DFT results

Crystal, Symmetry, System, measured, Theory, Result
Mg2Zn2S3Te, R3m, -, -, r2SCAN, density 3.575 g/cm³; mean distance to the nearest neighbour 2.415 Å; lattice constant a 4.022 Å; lattice constant c 40.10 Å; mean distance from the Mg site to its 4 nearest neighbours 2.573 Å
Mg2Ga, P4/nmm, -, "Mg2Ga (P-62c): density 3.25 g/cm³ (single crystal, X-ray density)", r2SCAN, density 3.187 g/cm³; mean distance to the nearest neighbour 2.769 Å; lattice constant a 4.108 Å; lattice constant c 7.307 Å; mean distance from the Ga site to its 9 nearest neighbours 2.887 Å
AlYZn4, P6/mmm, -, -, r2SCAN, density 6.044 g/cm³; mean distance to the nearest neighbour 2.617 Å; lattice constant a 4.230 Å; lattice constant c 6.690 Å; mean distance from the Al site to its 14 nearest neighbours 2.902 Å
half-Heusler TiPtGe, F-43m, -1.6% biaxial strain in the (001) plane, -, r2SCAN, density 10.07 g/cm³; mean distance to the nearest neighbour 2.567 Å; shortest distance from Pt to its first shell of neighbours 2.567 Å; longest distance from Pt to its first shell of neighbours 2.567 Å; strain normal to the (001) plane 2.018 %
Al6C6CaMg2, P-31m, -, -, r2SCAN, density 2.983 g/cm³; mean distance to the nearest neighbour 2.112 Å; lattice constant a 5.894 Å; lattice constant c 5.971 Å; mean distance from Mg to its 12 nearest neighbours 2.732 Å; mean distance from Ca to its 12 nearest neighbours 2.745 Å
InTe, Fmm2, -, "InTe (tetragonal, I4/mcm): density 6.29 g/cm³", r2SCAN+D3(BJ), density 5.514 g/cm³; mean distance to the nearest neighbour 2.813 Å; lattice constant a 4.337 Å; lattice constant b 18.12 Å; lattice constant c 7.430 Å; mean distance from the In site to its 4 nearest neighbours 2.830 Å
CsRb2BiF6, R3, -, -, HSE06, density 4.400 g/cm³; mean distance to the nearest neighbour 2.450 Å; lattice constant a 6.884 Å; lattice constant c 17.29 Å; mean distance from the Bi site to its 6 nearest neighbours 2.270 Å
C4Hf3Nb, P4/mmm, -, -, r2SCAN, density 11.56 g/cm³; mean distance to the nearest neighbour 2.273 Å; lattice constant a 3.254 Å; lattice constant c 9.178 Å; mean distance from the Nb site to its 6 nearest neighbours 2.283 Å
CdNSe3, R-3, -, -, r2SCAN+D3(BJ), density 5.747 g/cm³; mean distance to the nearest neighbour 2.035 Å; lattice constant a 6.087 Å; lattice constant c 19.63 Å; mean distance from the N site to its 4 nearest neighbours 2.164 Å
Ti3Mo2Zn, P4/mmm, -, -, r2SCAN, density 7.049 g/cm³; mean distance to the nearest neighbour 2.699 Å; lattice constant a 3.207 Å; lattice constant c 9.182 Å; mean distance from the Zn site to its 14 nearest neighbours 2.936 Å
Al7Ru, Pmmm, -, -, r2SCAN, density 3.973 g/cm³; mean distance to the nearest neighbour 2.658 Å; lattice constant a 2.930 Å; lattice constant b 3.757 Å; lattice constant c 11.01 Å; mean distance from the Ru site to its 12 nearest neighbours 2.723 Å
ordered FeAl0.5Ga0.5Ge, P4mm, -, -, r2SCAN, density 6.933 g/cm³; mean distance to the nearest neighbour 2.442 Å; mean distance from Al to its 10 nearest neighbours 2.645 Å; mean distance from Ga to its 10 nearest neighbours 2.658 Å